| Compound | System | Functional | Remark | Result |
|---|---|---|---|---|
| SiGe (F-43m) at a substitutional Cd doping level of 7.3×10²⁰ cm⁻³ (Ge-site dopant fraction x = 3.12%) | non-SOC calculation, ordered alloy host at its undoped r2SCAN lattice constants, periodic neutral impurity array | DFT-r2SCAN | the same calculation in HSE06 missed its lab check | calculated change in the band gap on doping (between the host-like band edges) -0.265 eV |
| surface reaction N₂H₄(ads) → 2 NH₂(ads) on Ir(111) with 1.9 preadsorbed acetylacetonate ligands per nm² | 1.61 nm² cell, acac: acetylacetonate | harmonic transition-state theory on optB88-vdW//rev-vdW-DF2 | the same calculation in rev-vdW-DF2 missed its lab check on clean surfaces' barriers | log10 of the forward rate constant in s⁻¹ (200 °C) 11.0; log10 of the forward rate constant in s⁻¹ (300 °C) 11.2; log10 of the forward rate constant in s⁻¹ (400 °C) 11.3; log10 of the backward rate constant in s⁻¹ (300 °C, per site at unit coverages) 3.1 |
| amorphous phase of In-Ga-Zn-O with 5:1:6 cation stoichiometry | In atom (neighbours O at 2.10, 2.15, 2.16, 2.19 and 2.20 Å; nearest metal Zn at 2.99 Å; 2.3 Å from the defect) at an O vacancy with one H 3.5 Å away (charge 0; as H on metal; the missing O was bonded to 3 In; the metals nearest to the vacant site are In at 2.0 Å, In at 2.3 Å, In at 2.5 Å, In at 2.8 Å and Zn at 3.4 Å) | LAK on r2SCAN geometries | a learned potential made the glass; it may ionize in a larger cell; this form is never the stable one in HSE06 | net s spin on the atom (in its PAW sphere) 0.002 electrons; net p spin on the atom (in its PAW sphere) 0.002 electrons; net d spin on the atom (in its PAW sphere) 0.005 electrons |
| a-Al₂O₃-coated a-InGaZn₄O₇ | O atom (bonded to 3 Al at 1.81 to 2.02 Å; 4.3 Å from the defect's centre; 5.2 Å into the amorphous Al2O3 from the interface) at an O vacancy (charge +2; 5.1 Å into the amorphous Al2O3 from the interface) in a stack | PBEsol ΔSCF on HSE06 geometries | atoms' shifts narrowly missed their lab check; one small model of the interface; includes a wider rearrangement of the stack | core-level O 1s binding-energy shift (relative to the mean line inside the amorphous Al2O3 without the defect) 0.69 eV; initial-state part of the O 1s shift (relative to the mean line inside the amorphous Al2O3 without the defect) 0.89 eV; final-state (screening) part of the O 1s shift (relative to the mean line inside the amorphous Al2O3 without the defect) -0.20 eV |